First-principles data

Task: estimate the HSE06 result for tetragonal Li2CuTaSe4 [#111] (temperature: 300).
Answer: lattice thermal conductivity along c at 300 K by the Boltzmann equation in HSE06 6.68 W/(m K)

Q: What does LDA give for 3C-SiC?
A: The reflectance at 58.4 nm by TDDFT is 37.5 %, the reflectance at 30.4 nm by TDDFT is 0.69 %, the depth of absorption at 58.4 nm by TDDFT is 11.8 nm and the depth of absorption at 30.4 nm by TDDFT is 53.9 nm.

Task: estimate the r2SCAN result for TbNiC2 [Amm2].
Answer: shear modulus 105 GPa and Young's modulus 262 GPa

Q: What does r2SCAN give for CdZn2Ge3As2P4 [Fdd2]?
A: The energy above competing phases is 25 meV/atom.

Q: What does anisotropic Eliashberg theory in r²SCAN give for fluorite-type CoSi2 (spin-orbit: if heavy)?
A: The superconducting temperature by anisotropic Eliashberg theory in r2SCAN, with any correction for spin-orbit coupling is 0.5 K.

Task: estimate the r2SCAN result for rhombohedral KNaTaWO6 [#160].
Answer: phonon-limited resistivity at 300 K along the best direction in r2SCAN 18.06 μΩ cm, ratio of the highest to the lowest resistivity by direction in r2SCAN 2.70, phonon-limited resistivity at 77 K by Ziman's formula in r2SCAN 1.51 μΩ cm, rise of the phonon-limited resistivity with temperature at 300 K in r2SCAN 0.490 % per K, Drude lifetime of the electrons at 300 K in r2SCAN 19.6 fs and plasma energy in r2SCAN 3.31 eV

Task: estimate the HSE06 result for triclinic CaCu2SnGeTe4 [#1].
Answer: calculated band gap 0.48 eV

Q: What does HSE06 give for monoclinic PaNbO5 [#12]?
A: The calculated band gap is 4.34 eV.

Q: What does r2SCAN give for the (113) tetragonal CuAlAs4 surface [#76] (remark: may be polar)?
A: The surface energy is 0.73 J/m².

Task: estimate the the Bethe-Salpeter equation for an X-ray absorption spectrum (on r²SCAN's bands) result for monoclinic MgAl10N2O19 [#12] (element: N).
Answer: cross-section at the first peak of the N K edge by the Bethe-Salpeter equation 7.77 Mb

Task: estimate the r2SCAN result for rhombohedral In2MoS2 [#166].
Answer: root-mean-square Fermi velocity 8.21 10⁵ m/s, plasma frequency along a 6.11 eV, plasma frequency along b 6.11 eV, plasma frequency along c 1.29 eV and mean plasma frequency within the layers in r2SCAN 6.11 eV

Q: What does r²SCAN+U give for orthorhombic YNi2InO7 [#74] (temperature: 300)?
A: The lattice thermal conductivity along c at 300 K by the Boltzmann equation in r2SCAN+U is 4.23 W/(m K).